{"formula": "TaNi3", "sg": "Pmmn", "xc": "vdW-DF-cx", "remark": "doubtful: it includes the strain energy of another functional's geometry", "enthalpy of formation [eV/atom]": -0.39}
{"formula": "tantalum trialuminide (TaAl3)", "case": "(100) thin film, ~8 Å thick, outermost Al replaced by In", "xc": "DFT-PBE", "mean density of states in a window of roughly ±0.2 eV centred on EF [states/eV per atom]": 0.644}
{"formula": "AlVSe4", "sg": "P2/m, no. 10", "case": "two-dimensional crystal, layer count 1", "xc": "PBE+D3(BJ)", "mean NN distance [angstrom]": 2.492, "thickness between the outermost atoms [angstrom]": 3.085, "unit cell dimension a [angstrom]": 3.351, "b [angstrom]": 6.120}
{"formula": "NbSiC2", "sg": "P63mc, no. 186", "case": "(11-20) surface, 8.0 Å slab", "xc": "DFT (LDA)", "work function φ [eV]": 3.89}
{"formula": "rhombohedral tungsten disulfide", "case": "two-dimensional crystal, layer count 1", "xc": "r2SCAN+rVV10", "electron affinity (EA) [eV]": 3.98}
{"formula": "WMoS4", "sg": "Cm, no. 8", "xc": "PBE+D3(BJ)", "average volume per atom [A^3/atom]": 17.3}
{"formula": "HfSiC2", "sg": "R3m", "case": "(11-20) surface, 4.9 Å film", "xc": "DFT-PBE", "remark": "doubtful: it includes the strain energy of another functional's geometry", "γ_surf [J/m^2]": 1.78}
{"formula": "SiC", "sg": "P63/mmc", "case": "(10-10) surface, 9.9 Å film", "xc": "MACE-MPA-0 (machine-learned potential)", "γ_surf [J/m^2]": 1.65, "experiment": "SiC (phase not stated): mean surface energy = 2.8 J/m² (ceramic)"}
{"formula": "CdZn3S2Se2", "sg": "Cmm2, no. 35", "xc": "PET-OMat-S (machine-learned potential)", "enthalpy of formation [eV/atom]": -0.71}
{"formula": "NbPt2", "sg": "Immm, no. 71", "xc": "DFT-PBEsol", "remark": "doubtful: it includes the strain energy of another functional's geometry", "enthalpy of formation [eV/atom]": -0.73}
{"formula": "Sr2ZrTiO6", "sg": "I4/m, no. 87", "xc": "MACE-MPA-0+D3(BJ) (machine-learned potential)", "average volume per atom [A^3/atom]": 13.1}
{"formula": "selenium (Se)", "sg": "P3121, no. 152", "case": "substitutional bromine (Br_Se), 11.1% Br substitution", "xc": "PBE+D3(BJ)", "c [angstrom]": 5.166, "average of the 2 shortest interatomic distances from the doping site [angstrom]": 2.903, "per-atom volume change ΔV/V0 [%]": 3.788}
{"formula": "orthorhombic NaO4Cl", "sg": "Cmcm", "case": "(001) surface, 14.2 Å film", "xc": "DFT-PBEsol", "calculated electronic band gap [eV]": 5.49}
{"formula": "indium phosphide (InP)", "case": "(110) surface, 8.2 Å slab", "xc": "DFT (LDA)", "γ_surf [J/m^2]": 0.78, "experiment": "surface energy = 0.86 J/m² ((110) face, fracture surface energy)"}
{"formula": "CaGaGeH", "sg": "P3m1, no. 156", "xc": "revPBE+D3(BJ)", "calculated electronic band gap [eV]": 0.40}
{"formula": "Bi2InSbS6", "sg": "Cm, no. 8", "xc": "r2SCAN+D3(BJ)", "average electron effective mass [m_0]": 0.29}
{"formula": "Hf2CN", "sg": "R-3m, no. 166", "xc": "DFT-PBE", "mean density of states in a window of roughly ±0.2 eV centred on EF [states/eV per atom]": 0.216, "avg. Fermi velocity vF [10⁵ m/s]": 9.312}
{"formula": "SnSi3", "sg": "C2/m", "case": "(110) surface, 11.6 Å film, hydrogen-capped", "xc": "PBE0@PBE", "calculated lowest direct band-gap energy E_dir [eV]": 3.066}
{"formula": "Co2AsI", "sg": "P-6m2, no. 187", "xc": "DFT (r2SCAN)", "calculated electronic band gap [eV]": 0.00}
{"formula": "GaB3Sb4", "sg": "P-43m, no. 215", "xc": "DFT-PBEsol", "B0 [GPa]": 87}
{"formula": "Al2NP", "sg": "P3m1, no. 156", "case": "(11-20) surface, 5.2 Å slab", "xc": "HSE06+D3(BJ)", "calculated electronic band gap [eV]": 2.31}
{"formula": "RhCo", "sg": "R-3m", "case": "(11-20) surface, 7.9 Å film", "xc": "LDA (VWN)", "magnetic moment per atom [μB/atom]": 1.15}
{"formula": "BiSbSeTe2", "case": "sheet", "xc": "DFT-PBEsol", "remark": "doubtful", "electron affinity (EA) [eV]": 4.64}
{"formula": "HZO (HfZrO4)", "sg": "P21/m, no. 11", "xc": "HSE06@PBE", "calculated lowest direct band-gap energy E_dir [eV]": 6.308}